Computed values

NaMg4Sc (F-43m), +2.4% uniaxial strain along [111]; PBE; near-Fermi-level density of states (DOS, window half-width ≈ 0.2 eV): 0.880 states/eV per atom